compound & symmetry & system & theory & result \\
\hline
AgCoHf4 & No. 123 & - & PBEsol & G 60 GPa; elastic modulus (E) 156 GPa \\
D8m W5Si3 & - & (101) facet & r²SCAN+rVV10 & work function 4.8 eV \\